Crystal	Space group	System	Functional	Remark	Result
Al-doped monoclinic Hf0.75Zr0.25O2 (P21/c) with Al on 6.25% of cation sites and charge-compensating vacancies on 1.56% of O sites	-	stress-free, Hf23Zr7Al2O63 SQS supercell, one configuration	r2SCAN+rVV10	-	mean Born effective charge on Al atoms 3.32 e; mean Born effective charge on Hf atoms 5.10 e; mean Born effective charge on Zr atoms 5.17 e; mean Born effective charge on O atoms -2.54 e
monoclinic HfO2	P21/c	vanadium (V, which isn't a vacancy) on Hf's site, charge -2, spin 3/2, about C1 symmetry, nucleus: O with 2 Hf at 1.96 to 2.06 Å and 1 V at 2.04 Å, 2.04 Å from the atom with the most spin	HSE06	-	p-projected spin magnetization within the atom's PAW sphere -0.003 electrons
gaseous Ge(OAc)2	-	name: bis(acetato)germanium	G0W0@ωB97X-D3(BJ)//ωB97X-D3(BJ)	-	E_B of occupied level 13 (numbered from the HOMO, degenerate levels grouped) 18.6 eV; E_B of occupied level 14 (numbered from the HOMO, degenerate levels grouped) 19.5 eV
wurtzite ZnO	P63mc	N on O's site next to Na on Zn's site, in its lowest form at each charge	DD-r2SCAN	not checked against measurements	Ω_rel for q = -1 with E_F at the valence-band maximum 6.3 Å3; Ω_rel for q = -1 with E_F at the conduction-band minimum 3.8 Å3; ∂E^f/∂ε_biax, (001) plane, tensile ε > 0, q = -1, E_F = VBM -92 meV/%; strain sensitivity of the charged-state formation energy at the VBM, q = -1, uniaxial tensile stress along [100], signed per unit tensile strain -25 meV/%
ScAl7N8	Cm	Li_Al, ordered compound, not a random alloy, Wyckoff site 2a, 4 × N at d_avg = 1.91 Å	r²SCAN	this charge state isn't settled	lithium Bader net charge at a total defect charge of +3 0.86 e; lithium Bader net charge at a total defect charge of +2 0.86 e; lithium Bader net charge at a total defect charge of +1 0.86 e; lithium Bader net charge at a total defect charge of -2 0.87 e
zirconium nitride (ZrN)	Fm-3m	suspended (100)-oriented film, 2.29 nm in thickness,, 10-monolayer film, J ∥ [001], 300 K	RPBE on rescaled r2SCAN geometries	not checked against measurements	width-normalized ballistic conductance 28.5 G₀/nm; ballistic conductance per unit cross-sectional area 0.958 ×10¹⁵ S/m²; ballistic conductance per unit area normalised by its bulk value 0.930; σ/σ_bulk (same constant τ) 0.839
single Zr adatom at an A step (with a square microfacet) of Rh(111)	-	-	transition-state theory on RPBE with PBEsol's prefactor	the same calculation in r2SCAN+rVV10 missed its lab check on barriers	hop-over (roll-over) step-descent rate per path at 25 °C 0.13 s⁻¹; hop-over (roll-over) step-descent rate per path at 100 °C 58 s⁻¹; hop-over (roll-over) step-descent rate per path at 250 °C 60000 s⁻¹; hop-over (roll-over) step-descent rate per path at 400 °C 2.8e+06 s⁻¹
SiH2I2 + BBr3 → SiHBrI2 + BHBr2 (gas-phase ligand exchange)	-	-	transition-state theory with Eckart tunneling on CCSD(T)//ωB97X-D3(BJ)	not checked against measurements; its basis overbinds saddles with such heavy atoms, so the barrier is probably too low	log₁₀[k_∞(100 °C)/(cm³ molec⁻¹ s⁻¹)] -26.6; log₁₀[k_∞(200 °C)/(cm³ molec⁻¹ s⁻¹)] -24.3; log₁₀[k_∞(300 °C)/(cm³ molec⁻¹ s⁻¹)] -22.8; log₁₀[k_∞(400 °C)/(cm³ molec⁻¹ s⁻¹)] -21.7
non-crystalline In-Ga oxide of metal composition In:Ga = 1:2	-	O atom (bonded to 3 Ga at 1.86 to 1.95 Å), quenched structure 4, no defects	LAK on r2SCAN geometries	such values missed their lab check; a learned potential made the glass	nuclear quadrupole coupling constant C_Q of ¹⁷O 3.75 MHz
alpha-Al2O3	R-3c	interstitial Ta, charge +1, spin 1, about S6 symmetry, nucleus: O with 4 Al at 1.87 to 2.23 Å and 1 Ta at 2.15 Å, 2.15 Å from the atom with the most spin, mean of 6 alike	HSE06	-	isotropic ¹⁷O hyperfine constant A_iso 1.00 MHz; ¹⁷O dipolar hyperfine coupling T (A∥ = a_iso + 2T) 2.50 MHz; e²qQ/h for ¹⁷O -1.44 MHz; quadrupole asymmetry parameter 0.22; spin-up minus spin-down electron count in the atom's Voronoi cell 0.083 electrons; p-projected spin magnetization within the atom's PAW sphere 0.021 electrons
monoclinic zirconia	-	nearest-neighbor Ge_Zr–C_O pair, charge -1, spin 1/2, on the O site with 4 Zr at a mean 2.21 Å, about C1 symmetry, nucleus: Zr with 6 O at 2.02 to 2.34 Å and 1 C at 2.32 Å, 2.32 Å from the atom with the most spin	r2SCAN on HSE06 geometries	this charge is never the stable one; the isotropic part is numerically unsure by about 3 MHz; the isotropic part lacks core polarization; in a test radical the isotropic part was over 25% off the all-electron value	a_iso(⁹¹Zr) -12.1 MHz
zinc-blende gallium antimonide	F-43m	nearest-neighbor H_i–V_Sb pair, minimum-energy configuration at every charge state	r²SCAN	not checked against measurements	minimum eigenvalue of the elastic dipole tensor P(q = +2), electron chemical potential at the VBM (positive for a defect that expands the host) 5.1 eV; middle eigenvalue of the elastic dipole tensor, charge state +2, E_F at the valence band maximum (positive for lattice expansion) 6.0 eV; maximum eigenvalue of the elastic dipole tensor P_ij for q = +2 and E_F = E_VBM (positive = expansive) 6.0 eV